amorphous SiO₂ with a surface OH density of 4.1 nm⁻², band of the symmetric Si-O stretch of O bonded to two Si (mixed with the rock of CH3 bonded to Si; motion of the slab's own bonds; 2 modes per cell) at the reacting site after the step O-H* + O-SiMe2(NMe2)* → (O)2SiMe2* + HNMe2 (earlier: SiMe2(NMe2)2 binds at O-H and loses NMe2 as HNMe2), 1.5 nm² cell by r2SCAN+rVV10 (remark: one small patch, and a learned potential made the glass; the product may have lower forms; less sure, as it couples to atoms that were held) -> band composition (share of the assigned motion) 43 %